Calculated properties

With DFT-r2SCAN, we obtain for a Ga atom (bonded to 4 O; to 5 O without the defect; 3.75 Å from the defect) at interstitial H (charge -1; as a hydroxyl; nearest metals Ga at 2.2 Å, Ga at 2.3 Å, In at 2.7 Å, Ga at 3.3 Å and Ga at 3.6 Å) in amorphous In-Ga mixed oxide with a molar In-to-Ga ratio of 1:5 (remark: such values missed their lab check; a learned potential made the glass; the structure isn't a minimum in HSE06; it may ionize in a larger cell; metals trap two of the electrons, and in HSE06 such forms are almost never as stable as charge +1) a quadrupole coupling C_Q of ⁷¹Ga of 19.2 MHz and a field-gradient asymmetry η of 0.77.
With HSE06 on r2SCAN geometries, we obtain for a Ga atom (bonded to 4 O; 3.01 Å from the defect) at interstitial H (charge -1; as H on metal; nearest metals Zn at 1.6 Å, Zn at 1.7 Å, Ga at 3.0 Å, Ga at 3.1 Å and Zn at 3.6 Å) in amorphous InGaZnO_x (In/Ga/Zn molar ratio 1/1/4) (remark: such values missed their lab check; a learned potential made the glass; usually not the lowest form at this charge) a quadrupole coupling C_Q of ⁷¹Ga of -15.7 MHz.
With HISS, we obtain for a vacant O site with 2 N occupying 2 adjacent O sites, near the amorphous HfO2/amorphous In2O3 interface (2.0 Å into the a-HfO2 from interface 1) (remark: one site in one model; a lower state of another sort isn't counted; a lower structure may be missing; the defect moves or rebonds away from this site; a nearby site is lower; an unsure charge correction; not checked against measurements) a passivation reaction energy (negative if exothermic) exchanging atoms with N2 molecules and O2 molecules (Fermi level at mid-gap of amorphous In2O3) of 4.97 eV.
With r2SCAN+rVV10, we obtain for the reaction O-H* + SiMe2(OMe)2 → O-SiMe2(OMe)* + MeOH (first ligand exchange) on (101) face of α-cristobalite (SiO2) bearing 4.9 single silanols (≡Si–OH) per square nanometre (1.63 nm² supercell) (remark: charges from the smooth valence density) a Bader charge of the reacting Si atom at the transition state of 3.00 e.
With DFT-PBEsol, we obtain for a single Sb atom adsorbed on clean InP(110) (remark: the same calculation in r2SCAN+rVV10 missed its lab check on barriers) a hopping diffusion barrier in the easiest direction of 0.233 eV and a hopping diffusion barrier in the second easiest direction of 0.947 eV.
With DFT-r2SCAN, we obtain for polar orthorhombic (space group No. 29) Hf0.5Zr0.5O2 co-substituted with Ga (3.12% of cation sites) and Sc (3.12% of cation sites) plus compensating O-site vacancies (1.56% of O sites) (zero stress, one Hf15Zr15GaScO63 special quasirandom structure (SQS)) (remark: not checked against measurements) a Hill bulk modulus of 206 GPa and a Hill shear modulus of 100 GPa.
With harmonic transition-state theory on optB88-vdW//rev-vdW-DF2, we obtain for the reaction CH3CH(CH3)N* → CH3CH(CH2)N* + H* on Co/Si-terminated CoSi2(110) (remark: the same calculation in rev-vdW-DF2 missed its lab check on barriers) a log10 of the forward rate constant in s⁻¹ (200 °C) of 0.3, a log10 of the forward rate constant in s⁻¹ (300 °C) of 2.4, a log10 of the forward rate constant in s⁻¹ (400 °C) of 3.9 and a log10 of the backward rate constant in s⁻¹ (300 °C, per site at unit coverages) of 7.0.
With DD-RSH-CAM, we obtain for interstitial Mo in zinc-blende CdTe (F-43m) (remark: a lower state may be missing; spin-orbit coupling matters here, and is left out; less sure for a partly filled d or f shell; a charge may not be stable; this method missed its lab check) a transition level above valence band (+3/+2) of 0.12 eV and a transition level below conduction band (+3/+2) of 1.84 eV.
With r2SCAN+rVV10, we obtain for hydroxylated monoclinic ZrO2(001) with 7.5×10¹⁴ bridging OH/cm², after adsorbing 7.5×10¹⁴ HF/cm² (1.07 nm² surface cell) (remark: a rebuilt layer, which a real surface needn't reach; from a provisional projection) a mean ICOHP of the intact back bonds to O before the modification (surface Zr bonded to 1 F of the added atoms) of -4.14 eV and a mean ICOHP of the intact back bonds to O after the modification (surface Zr bonded to 1 F of the added atoms) of -3.82 eV.
With DFT-r2SCAN, we obtain for Ru substituting for Al at the coincidence interface of RhAl(110) with O-terminated α-quartz SiO2(0001) (substituting for Al 0.8 Å from the interface plane, one solute atom per 1.25 nm², matched at 10:6 surface cells, rotated by 0°, SiO2 strained by 0.9% and -1.1%) (remark: not checked against measurements; an idealized interface, with no sites tried inside the SiO2; the partner has distorted) a segregation energy from a substitutional site in bulk RhAl (negative if bound) of -0.21 eV.
With r2SCAN+rVV10, we obtain for the band of the bend of OH bonded to two Hf (mixed with the Hf-O stretch of OH bonded to two Hf; the 4th highest in wavenumber of 4 such; one mode per cell) at the reacting site after the step (O)2HfCl2* + H2O → (O)2HfCl(OH)* + HCl (earlier: HfCl4 binds at O-H and loses Cl as HCl, then the grafted group loses Cl as HCl to another O-H) on hydroxylated m-HfO2(-111) with 2.3 terminal and 2.3 bridging OH groups per nm² (cell area 1.3 nm²) (remark: the product may have lower forms; less sure, as it couples to atoms that were held) a share of the named motion in the band of 45 %.
Calculations on Al(CH3)2Cl adsorbed on Al/Sc-terminated Al3Sc(111) precovered with 8.6 Cl per nm² (1.16 nm² cell) with rev-vdW-DF2 (remark: this method missed its lab check on clean surfaces; an adsorbed state may be short-lived) yield an adsorption energy (negative if bound) of -0.38 eV.
Calculations on perovskite CaTiO3 with 4 Bi for Ca and 4 Sc for Ti in 8 formula units (one quasi-random cell, stress-free, space group Cc) with DFT-PBEsol (remark: not checked against measurements) yield a lowest zone-center optical phonon (40-atom cell, no LO-TO splitting) of 50 cm-1 and a highest zone-center optical phonon (40-atom cell, no LO-TO splitting) of 767 cm-1.
Calculations on the aqueous oxidation of the Si-Si bond of SiF3-Si(GeH3)3 (a cluster model of SiGe) by H2O2 (3 further explicit waters, etchant at 1 mol/L, multistep oxidation) with ωB97M-V/SMD//B3LYP-D4 (remark: this method missed its lab check) yield an electronic energy of the reactant complex relative to the separated reactants of -27.5 kJ/mol, an electronic energy of the first transition state relative to the separated reactants (Si-O forms and H transfer) of -18.6 kJ/mol, an electronic energy of the intermediate relative to the separated reactants (adduct) of -32.2 kJ/mol, an electronic energy of the second transition state relative to the separated reactants (2 Si-O bonds form, Si-Si breaks, O-O breaks and H transfer) of 6.3 kJ/mol and an electronic energy of the product complex relative to the separated reactants of -563.8 kJ/mol.
Calculations on the reaction W-O + NH3 → W-NH2 + H-O of one molecule with one W-O bond in vitreous WO3 (chosen W–O bond of 1.7 Å (attacked W: 5 O neighbours, leaving O: 1 W neighbours)) with r2SCAN+rVV10 (remark: a learned potential made the glass; its cells are open ones, with large voids) yield a zero-point correction to the energy of the molecule beside the bond before it reacts (relative to the free gas and the empty glass) of 0.14 eV.
With r2SCAN+rVV10 with PBEsol's Born charges and ε∞, we obtain for a perovskite cell of 8 SrTiO3 units with 2 of its strontium atoms replaced by lead (one SQS cell, fully relaxed to zero stress, Pm symmetry, pseudocubic axes with a ≤ b ≤ c, single domain at 0 K, constant strain) (remark: this method missed its lab check; a very soft mode makes the permittivity uncertain along one axis; the cell is polar, so this may be a frozen ferroelectric's response; omits the quantum motion that keeps real SrTiO3 non-polar) a mean static permittivity of 570, a static permittivity along a of 1340, a static permittivity along b of 251 and a static permittivity along c of 117.
Calculations on V migration by the interstitial mechanism in TiN (Fm-3m) with DFT-r2SCAN yield a Bader charge of V (at the transition state) of 0.98 e, a magnetic moment of V (at the transition state) of 0 μB, a relaxation volume (at the transition state) of 18.8 Å³, a shortest V-N distance (at the transition state) of 1.84 Å and a shortest V-Ti distance (at the transition state) of 1.91 Å.
Calculations on Be_i in wurtzite gallium nitride (trigonal C_3v center, charge q = +2) with RPBE at r2SCAN's lattice yield a mean distance from Be to 3 N neighbours (for the defect's Be) of 1.686 Å.
Calculations on a Zn atom (bonded to 5 O; 3.54 Å from the defect) at an O vacancy with one H 2.7 Å away (charge -1; as H on metal; the missing O was bonded to 1 In and 3 Zn; the metals nearest to the vacant site are In at 1.4 Å, Zn at 2.2 Å, Zn at 2.4 Å, Zn at 3.0 Å and In at 3.2 Å) in amorphous-phase InGaZnO4 with HSE06 on r2SCAN geometries (remark: such values missed their lab check; a learned potential made the glass; metals trap two of the electrons, and in HSE06 such forms are almost never as stable as charge +1; includes a lasting rearrangement of the glass; the sign means little, as η is near 1) yield a quadrupole coupling C_Q of ⁶⁷Zn of 8.0 MHz.
With DD-PBE0 on HSE06 geometries, we obtain for the F_O–F_O center in B1 magnesium oxide (charge +1, spin 1/2, about D2h symmetry, nucleus: Mg with 4 O at 2.02 to 2.09 Å, with the most spin, mean of 2 alike) (remark: this charge is never the stable one; the isotropic part lacks core polarization) an isotropic ²⁵Mg hyperfine coupling a of -81.9 MHz and an axial ²⁵Mg hyperfine coupling b (A∥ = a + 2b) of -2.50 MHz.
With r2SCAN-D4//ωB97X-D3(BJ), we obtain for the gas-phase dissociative electron attachment e⁻ + Ti(OMe)3(OSiMe3) → Ti(OMe)3 + OSiMe3⁻ (remark: not checked against measurements) a thermochemical threshold energy at 0 K of 2.11 eV.
Calculations on the band of the bend of CH bonded to two C and Ru (the 5th highest in wavenumber of 6 such; 2 modes per cell) at the reacting site after the step RuCp2 → Ru(C5H5)* + C5H5* on bare (111)-oriented Ir (cell area 1.0 nm²) with DFT-PBEsol (remark: such values missed their lab check in r2SCAN+rVV10; the product may have lower forms) yield a harmonic wavenumber (intensity-weighted mean) of 862 cm-1.
Calculations on the reaction 6 Cu(s) + O3(g) → 3 Cu2O(s) with r2SCAN+rVV10//rev-vdW-DF2 (remark: not checked against measurements) yield an electronic reaction energy of -6.23 eV, a reaction free energy with each gas at 1 bar (200 °C) of -5.47 eV, a reaction free energy with each gas at 1 bar (300 °C) of -5.32 eV and a reaction free energy with each gas at 1 bar (400 °C) of -5.18 eV.
Calculations on the etch step (*Ge)SiH2(OH) → *GeH + SiH(OH)(g) (SiH(OH) leaving) on H-Ge(111) surface with each top Ge atom singly terminated (1.25 nm² surface cell) with r2SCAN+rVV10 (remark: this method missed its lab check on barriers; the products lie above the transition state; the saddle covers only part of the step) yield an activation barrier of 2.07 eV and an overall barrier (largest rise from any state to a later one, desorption included) of 2.55 eV.